Calculated properties

GaFBr + F channel of gas-phase GaF₂Br dissociation by CCSD(T)//ωB97X-D3(BJ) (remark: not checked against measurements) => ΔE_diss(0 K) 5.24 eV
the gas-phase dissociation AlMe3(NHMe2) → AlMe3 + HNMe2 by CCSD(T)//ωB97X-D3(BJ) (remark: not checked against measurements) => ΔE_diss(0 K) 1.23 eV
the gas-phase dissociation GeH2(NMe2)2 → GeH2(NMe2) + NMe2 by B2GP-PLYP-D3(BJ)//ωB97X-D3(BJ) (remark: not checked against measurements) => ΔE_diss(0 K) 3.03 eV
Rh(PF₃)₃ + H channel of gas-phase RhH(PF₃)₃ dissociation by r²SCAN-D4//ωB97X-D3(BJ) (remark: not checked against measurements) => ΔE_diss(0 K) 3.09 eV
the gas-phase dissociation AgO → Ag + O by r²SCAN-D4//ωB97X-D3(BJ) (remark: not checked against measurements) => ΔE_diss(0 K) 2.18 eV
the gas-phase dissociation guan → (CH3)2CHNCNCH(CH3)2 + NMe2, parent molecule: the neutral radical of the N,N'-diisopropyl-2-dimethylamidoguanidinato ligand by ωB97M-V//ωB97X-D3(BJ) (remark: not checked against measurements) => ΔE_diss(0 K) 0.77 eV
SiBr₂ + O channel of gas-phase SiOBr₂ dissociation by B2GP-PLYP-D3(BJ)//ωB97X-D3(BJ) (remark: not checked against measurements) => ΔE_diss(0 K) 5.46 eV
gas-phase dissociation SiH3(OMe) → SiH2(OMe) + H by B2GP-PLYP-D3(BJ)//ωB97X-D3(BJ) (remark: not checked against measurements) => ΔE_diss(0 K) 3.84 eV